Computed values

the gas-phase ion-pair formation e⁻ + In(SH) → In⁺ + SH⁻ + e⁻ was studied in PBE0-D3(BJ)//ωB97X-D3(BJ) (remark: not checked against measurements), where its minimum energy thermochemically required for the reaction at 0 K equals 6.83 eV.
Within PBE0-D3(BJ)//ωB97X-D3(BJ), gas-phase negative ion formation via e⁻ + SiH$_{3}$I → SiH$_{2}$I + H⁻ (remark: not checked against measurements) is found to have a minimum energy thermochemically required for the reaction at 0 K of 3.02 eV.